HfZrO4 (Pc), Ga on Hf's site next to N on O's site, polar orthorhombic phase, Hf and Zr in alternate (001) planes, charge +2, at a 4-fold site of O, C1 symmetry | HSE06 at r2SCAN's lattice | average distance between the defect N atom and 2 neighboring O atoms: 1.428 Å
Zn-doped (20-21)[1-210] symmetric tilt GB in hcp Ru, area per solute atom of 0.72 nm² | r2SCAN meta-GGA (remark: this method missed its lab check) | min E_seg vs. substitutional solute in bulk Ru (E_seg < 0: segregation favored): -0.75 eV
gas-phase reaction Cd(NMe2)2 → CdH(NMe2) + MeN=CH2 | ωB97M-V//PBE0-D3(BJ) (remark: not checked against measurements) | reaction enthalpy at 298 K: 56.4 kJ mol⁻¹ | Gibbs free energy change of the reaction at 298 K and 1 bar: 8 kJ mol⁻¹ | Gibbs free energy change of the reaction at 500 K and 1 bar: -27 kJ mol⁻¹ | Gibbs free energy change of the reaction at 700 K and 1 bar: -62 kJ mol⁻¹
CH3CH2CH* → CH3CH2C* + H* on Ni/Si-terminated NiSi(111) | optB88-vdW//rev-vdW-DF2 (remark: the same calculation in rev-vdW-DF2 missed its lab check) | energy barrier for the surface reaction from the adsorbed initial state: 1.17 eV
an interstitial N2 molecule in amorphous In-Ga-Zn oxide (In:Ga:Zn = 1:4:1), charge 0, as an N2 molecule, with N bonded to no metal, and N bonded to In at 2.48 Å | r2SCAN meta-GGA (remark: a learned potential made the glass) | d_N–N: 1.094 Å | highest defect-mode frequency in the harmonic, fixed-host approximation: 2379 cm^-1 | avg. Bader charge per atom of that N: -0.06 e
acetylacetone (enol) adsorbed on hydroxylated wurtzite ZnO(10-10), with 3.0 terminal OH, 3.0 bridging OH and 3.0 H2O per nm², coverage 0.75 per nm², intact | rev-vdW-DF2//r2SCAN+rVV10 (remark: not checked against measurements; at best metastable, as a reacted form is lower in r2SCAN+rVV10) | E_ads (negative for stable adsorption): -0.58 eV
otherwise Cl-passivated Si(001)-(2 × 1) surface, reaction SiH3CH3(g) → SiH3* + CH3* (dissociative adsorption) at the two atoms of one dimer (bare Si and bare Si), simulation box cross-sectional area: 2.36 nm2 | r2SCAN+rVV10 | change in the supercell dipole moment along the outward surface normal from the pre-reaction surface to the TS: 0.38 e Å | Hirshfeld atomic charge q of the C reaction center at the transition state: -0.17 e | change in the cell's outward dipole (with the products adsorbed, from the surface before the step): 0.19 e Å
one Mn atom on free-standing graphene with a Stone-Wales defect | rev-vdW-DF2 on r2SCAN+rVV10 geometries (remark: the same calculation in r2SCAN+rVV10 missed its lab check) | E_ads at the most favorable site, referenced to the isolated atom, positive for binding: 0.89 eV | energy at the penetration transition state, referenced to the free atom: 1.98 eV | energy at the most stable site relative to an adatom on the pristine sheet: -0.69 eV | ΔETS for passing through the sheet (ref. adatom on pristine sheet): 2.17 eV
gas-phase reaction Ru(dmbd)(CO)2 + Si(OH)(NH2)3 → RuH(OSi(NH2)3)(dmbd)(CO)2, second reactant: a molecular model of a silanol on nitride; surface modeled: silicon nitride; dmbd: 2,3-dimethylbutadiene | ωB97M-V//ωB97X-D3(BJ) (remark: not checked against measurements; part of the path wasn't followed, so the barrier may be higher) | activation enthalpy at 298 K relative to the separated reactants on the singlet surface: 73.0 kJ mol⁻¹
gaseous NS, name: nitrogen monosulfide | ωB97M-V//ωB97X-D3(BJ) (remark: not checked against measurements) | IP_vert: 9.02 eV | adiabatic ionization energy: 8.88 eV | VEA: 1.04 eV | vertical detachment energy (VDE) of the anion: 1.47 eV
elementary step SiI2* → SiI* + I* on the Si termination of C54-TiSi2(111) at 17.6 nm⁻² Si precoverage, slab area 1.36 × 10⁻¹⁴ cm² per cell | r2SCAN+rVV10//rev-vdW-DF2 (remark: the same calculation in rev-vdW-DF2 missed its lab check on clean surfaces' barriers; the layer has a lower arrangement that the search missed; the surface itself rearranges; the layer rearranges into a lower form than its reference; the search may have missed a lower arrangement of the layer; the clean surface's value is doubtful) | ΔEa,app (covered − clean), with gas-phase reference states: -0.76 eV
Nb3Si2 (No. 127), DFT-r2SCAN optimised crystal structure | r2SCAN + Boltzmann transport with a constant relaxation time (remark: this method missed its lab check on Hall coefficients for a constant mean free path) | low-field ordinary Hall constant at 295 K for a field applied along the a direction (positive if hole-like): -4.23 ×10⁻¹⁰ m³/C | weak-field ordinary Hall constant at 295 K for a c-axis field (positive if hole-like): -5.63 ×10⁻¹⁰ m³/C | 295 K ordinary Hall coeff. (low field, avg. over directions, − for electrons, + for holes): -4.69 ×10⁻¹⁰ m³/C
rupture of the Si–N linkage of Si(NHSiH3)2(OH)-NHSiH3, a molecular model of silicon nitride, by F⁻ together with NH4⁺ in aqueous medium, 3 more waters included explicitly, 1 mol dm⁻³ etchant with its components already associated, proceeds associatively | r2SCAN-D4/SMD//B3LYP-D4 (remark: this method missed its lab check; the change with temperature is unreliable; a lower path may exist; ωB97M-V's Si-N barriers are far below those from measured etch rates) | decadic logarithm of the Eyring–Polanyi rate per bond in s⁻¹ at 80 °C with the pre-formed etchant complex at 1 mol dm⁻³: -0.2
amorphous ternary oxide containing indium and gallium in a mole ratio of 1 to 1, O atom (bonded to 4 In; 2.75 Å from the defect) at interstitial H (charge -1; as a hydroxyl; nearest metals Ga at 2.5 Å, In at 2.6 Å, In at 2.8 Å, In at 2.9 Å and In at 3.0 Å) | LAK on r2SCAN geometries (remark: such values missed their lab check; a learned potential made the glass; metals trap two of the electrons, and in HSE06 such forms are almost never as stable as charge +1; includes a lasting rearrangement of the glass) | oxygen-17 quadrupolar coupling C_Q: -1.60 MHz
amorphous SiO2 with 2.1 OSiMe3 and 2.1 OH per nm², band of the antisymmetric Si-O stretch of O bonded to two Si (the highest in wavenumber of 3 such; one mode per cell), 1.5 nm² cell | DFT (PBEsol) (remark: such values missed their lab check in r2SCAN+rVV10; one small patch, and a learned potential made the glass) | vibrational frequency in the harmonic approximation: 1092 cm^-1
Al(CH3CH(CH2)CH3)3 adsorbed on Al-terminated θ-CuAl2(001) precovered with 1.6 CH3CH(CH2)CH3 per nm², slab area 1.83 × 10⁻¹⁴ cm² per cell | r2SCAN+rVV10//rev-vdW-DF2 (remark: the same calculation in rev-vdW-DF2 missed its lab check on clean surfaces; the layer rearranges into a lower form than its reference; an adsorbed state may be short-lived; it may split as it lands) | adsorption energy (negative values indicate binding): -1.64 eV
Pt (No. 225), O atom adsorption on the (111) surface, unreconstructed vicinal (332), close-packed B-type steps (triangular microfacet), terrace width 12.8 Å, one O per 8.3 Å of step length, O at a step site bound to 2 step-edge Pt | DFT (PBEsol) | height h above the ideal (unrelaxed) step edge: 1.11 Å | signed horizontal distance from the ideal, unrelaxed step edge (downhill positive): 0.44 Å | closest O-Pt contact: 1.92 Å
O-vacancy defect in a-In-Ga-Zn-O of metal composition In:Ga:Zn = 2:1:1 (atomic), number of atoms: 171, sample index: 5 | r2SCAN meta-GGA (remark: a learned potential made the glass; not checked against measurements) | effective long-range hopping barrier with the deepest site as energy zero, charge +2: 1.44 eV
CH3CHCHC(CH3)O on the Co/Si-terminated (110) surface of CoSi2 | optB88-vdW//rev-vdW-DF2 (remark: the same calculation in rev-vdW-DF2 missed its lab check on binding energies) | free energy of adsorption with harmonic vibrational contributions at 200 °C and 10 Pa: -0.67 eV | free energy of adsorption with harmonic vibrational contributions at 300 °C and 10 Pa: -0.35 eV | free energy of adsorption with harmonic vibrational contributions at 400 °C and 10 Pa: -0.04 eV
Ca-deficient perovskite CaTiO3 with 1 Ca-site vacancy and 1 Ca-site Ti per 8 f.u., lowest arrangement found, stress-free, space group Pmm2, pseudocubic axes a ≤ b ≤ c, single domain at 0 K and fixed strain | r2SCAN+rVV10 with PBEsol's Born charges and ε∞ (remark: this method missed its lab check; the cell is polar, so this may be a frozen ferroelectric's response; r2SCAN+rVV10 overestimates undoped CaTiO3's permittivity) | average static dielectric constant: 81.5 | static dielectric constant along a: 107 | static relative permittivity along the b axis: 108 | zero-frequency relative permittivity for E ∥ c: 28.9
B-Ta2O5 (No. 15), Zr_Ta | DD-RSH-CAM (remark: a charge may not be stable; this method missed its lab check on levels) | photoluminescence linewidth at 300 K for recombination of a conduction-band electron with the defect in charge state 0: 0.82 eV
AlMe3 adsorbed on bare rutile TiO2(110), associative (non-dissociative) adsorption at 0.87 nm⁻² | ωB97M-V//r2SCAN+rVV10 (remark: not checked against measurements; partly dissociated, with a bond stretched by over 18%; depends on the slab's thickness; counts from the monomer, though the vapour can be largely dimers; at best metastable, as a reacted form is lower in r2SCAN+rVV10) | E_ads (negative for stable adsorption): -1.67 eV
Si–Si bond breaking by F⁻ attack on Si(OH)3-SiH3 in water (cluster model for Si), with 6 extra explicit water molecules and 1 M etchant, via an associative route | ωB97M-V/SMD//B3LYP-D4 (remark: this method missed its lab check) | G_rel of the product complex (25 °C, reference: infinitely separated reactants): -98.5 kJ mol⁻¹
a-InSnZnO_x (In:Sn:Zn = 3:1:2) | HSE06 hybrid DFT (remark: a learned potential made the glass; not checked against measurements) | atomic contribution of In to the valence-band edge state: 3 % | atomic contribution of Sn to the valence-band edge state: 1 % | atomic contribution of Zn to the valence-band edge state: 11 % | atomic contribution of O to the valence-band edge state: 85 %
aqueous C5H9NO4, singlet, protonated at amine N and carboxyl O; ligand, in any protonation state: L-glutamate | ωB97M-V/SMD//B3LYP-D4 with 12 explicit outer waters | avg. total IAO charge on outer H₂O: -0.11 e
gas-phase reaction WF6 + C6H5OH → W(OC6H5)F5 + HF, second reactant: a molecular model of a phenolic hydroxyl; surface modeled: an oxidised carbon mask, or a resist | PW6B95-D3(BJ)//ωB97X-D3(BJ) (remark: not checked against measurements) | activation enthalpy at 298 K relative to the separated reactants on the singlet surface: 68.2 kJ mol⁻¹
amorphous-phase InGaZnO4, Zn atom (bonded to 4 O; 3.44 Å from the defect) at interstitial H (charge -1; as H on metal; nearest metals In at 1.8 Å, In at 1.9 Å, Ga at 3.1 Å, Ga at 3.2 Å and Zn at 3.4 Å) | LAK on r2SCAN geometries (remark: such values missed their lab check; a learned potential made the glass; usually not the lowest form at this charge; includes a lasting rearrangement of the glass; the sign means little, as η is near 1) | C_Q(⁶⁷Zn): 25.8 MHz
Si-terminated TiSi(210) (lattice constants b < c < a) with adsorbed SiHCH3 | rev-vdW-DF2 | net Bader charge of the adsorbate: -0.31 e | work function shift on adsorption at 1 adsorbate per 0.97 nm²: -0.37 eV | highest harmonic wavenumber of the adsorbate: 3038 cm^-1
the gas-phase oxidative addition RhCp(CO) + HCl → RhHCpCl(CO) | ωB97X-D3(BJ) | d(Cl–H) of the broken bond in the product: 2.65 Å | Cl–H Mayer bond order in the product (broken bond): 0.00 | newly formed Rh–Cl bond distance in the product: 2.32 Å | Mayer bond order of the product's new rhodium–chlorine bond: 0.86 | newly formed Rh–H bond distance in the product: 1.53 Å | Mayer bond order of the product's new rhodium–hydrogen bond: 0.86
h-BN-like AlN with 8.33% Nd substitution on the cation sublattice, layers constrained to be planar, zero pressure, one Al44Nd4N48 SQS | HSE06 on r2SCAN+rVV10 geometries (remark: not checked against measurements; 4f levels left out) | VBM position with the wurtzite VBM as zero, anion-aligned: 0.86 eV | shift of the conduction band minimum from its wurtzite-phase value, referenced to the anions: -0.18 eV
bare Cu(111) surface, reaction Cl* + SiMe3* → SiMe3Cl (ligand's removal by a reducing agent's fragment; following SiMe3Cl → SiMe3* + Cl*; the grafted Si is bonded to three Cu of the surface), slab model with a 0.88 nm² lateral cell | transition-state theory on rev-vdW-DF2//r2SCAN+rVV10 (remark: not checked against measurements) | lg(k/s⁻¹) at 100 °C: -3.1 | lg(k/s⁻¹) at 200 °C: 0.3 | lg(k/s⁻¹) at 300 °C: 2.5 | lg(k/s⁻¹) at 400 °C: 4.1
YAl3N4 (No. 8), B_Al, ordered compound, not a random alloy, Wyckoff site 2a, 4 × N at d_avg = 1.92 Å | HSE06 hybrid DFT (remark: this charge state isn't settled) | nearest-neighbour distance dNN of B (neighbour: N), charge +4: 1.45 Å | off-center distance of the B dopant, charge state +4: 0.39 Å | nearest-neighbour distance dNN of B (neighbour: N), charge +3: 1.47 Å | off-center distance of the B dopant, charge state +3: 0.34 Å | nearest-neighbour distance dNN of B (neighbour: N), charge 0: 1.46 Å | off-center distance of the B dopant, charge state 0: 0.75 Å